DFT results

Task: estimate the GGA-PBEsol result for ordered Ge₀.₄Si₀.₆ (Cm).
Answer: shortest distance from Si to its first shell of neighbours 2.348 Å and longest distance from Si to its first shell of neighbours 2.416 Å

Task: estimate the GGA-PBEsol result for Ru₆GeAs (R-3m).
Answer: density 11.33 g/cm³, mean distance to the nearest neighbour 2.489 Å, lattice constant a 4.254 Å, lattice constant c 21.16 Å and mean distance from the As site to its 8 nearest neighbours 2.516 Å

Task: estimate the GGA-PBE result for Li₂MnV₃O₈ (R3m).
Answer: largest spin moment on one atom 4.135 μB

Task: estimate the RPBE result for Cs₂AuMnCl₆ (P-3m1) (at a pressure of 4 GPa).
Answer: magnetic moment 0.39 μB/atom

Task: estimate the GGA-PBEsol result for NiCdSn₈ (C222).
Answer: calculated band gap 0.00 eV

Task: estimate the GGA-PBEsol result for YAlO₃ (Imma) (biaxially strained by +2% in the (001) plane).
Answer: energy relative to the unstrained cell 8.614 meV/atom and mean in-plane stress, positive in tension 6.720 GPa

Task: estimate the rev-vdW-DF2 result for MgSn2ZnO4 (Imm2) (at 3 GPa).
Answer: volume 15.6 Å³/atom

Task: estimate the GGA-PBEsol result for ordered Ga₀.₅Al₀.₅N (P4/mmm) (biaxially strained by +1.6% in the (001) plane).
Answer: lattice constant a 2.974 Å, lattice constant c 4.087 Å, density 5.729 g/cm³, mean distance to the nearest neighbour 2.044 Å, shortest distance from N to its first shell of neighbours 2.044 Å and longest distance from N to its first shell of neighbours 2.103 Å